Calculated properties

reaction Ru(cymene)(tmm)(g) + 14 O2(g) → Ru(s) + 14 CO2(g) + 10 H2(g), cymene: p-cymene, tmm: trimethylenemethane | rev-vdW-DF2 (remark: this method missed its lab check, putting depositions too far uphill) | reaction energy (electronic) -54.52 eV | ΔG_rxn (200 °C, each gas at 1 bar) -60.82 eV | ΔG_rxn (300 °C, each gas at 1 bar) -61.83 eV | ΔG_rxn (400 °C, each gas at 1 bar) -62.87 eV
reaction MoH2Cp2(g) + 4 H2(g) → Mo(s) + 5 C2H4(g) | optB88-vdW//rev-vdW-DF2 (remark: this method missed its lab check, putting depositions too far uphill) | reaction energy (electronic) -0.20 eV | ΔG_rxn (200 °C, each gas at 1 bar) -0.41 eV | ΔG_rxn (300 °C, each gas at 1 bar) -0.59 eV | ΔG_rxn (400 °C, each gas at 1 bar) -0.74 eV
reaction Rh(CH2CHCH2)3(g) + 9/2 N2H4(g) → Rh(s) + 6 HCN(g) + 15/2 H2(g) + 3/2 N2(g) + 3 CH4(g) | RPBE//rev-vdW-DF2 (remark: this method missed its lab check, putting depositions too far uphill) | reaction energy (electronic) 1.06 eV | ΔG_rxn (200 °C, each gas at 1 bar) -9.47 eV | ΔG_rxn (300 °C, each gas at 1 bar) -11.19 eV | ΔG_rxn (400 °C, each gas at 1 bar) -12.93 eV